DFT results

With r2SCAN, we obtain for monoclinic silica (SiO2) (space group #9) a mean Bader basin volume (Si) of 2.7 Å³ and a mean Bader basin volume (O) of 19.0 Å³.
With r²SCAN+U, we obtain for triclinic FeV2O6 (space group #1) a nearest neighbours (V–O) of 1.57 Å and a nearest neighbours (Fe–O) of 1.98 Å.